According to r2SCAN+rVV10, the reaction B-O-H* + Sn(NMe2)4 → B-O-Sn(NMe2)3* + HNMe2 (next cycle's ligand exchange; following O-H* + BCl3 → O-BCl2* + HCl and then O-BCl2* + H2O → O-BCl(OH)* + HCl and then O-BCl(OH)* + H2O → O-B(OH)2* + HCl; the grafted B is bonded to one O of the surface) on (101) surface of α-cristobalite SiO₂ with 4.9 Q³ silanols per nm² (slab area 1.63 nm² per cell) has a TS bond length of the new H-N bond of 1.36 Å, a TS bond length of the new Sn-O bond of 2.32 Å, a TS bond length of the scissile O-H bond of 1.18 Å, a TS bond length of the scissile Sn-N bond of 2.15 Å and a lower limit of the transition-state imaginary vibrational frequency of 941 cm^-1.